## In₂GaAs₂Sb (P3m1)
HSE06 results
calculated bandgap: 0.00 eV